Computed values

Compound	Symmetry	Theory	Volume [Å3/atom]
Zr4AsN2S	P-6m2	r2SCAN meta-GGA	15.4
Mg2HfTi3O10	Cm	SevenNet-0 (machine-learned potential)	12.2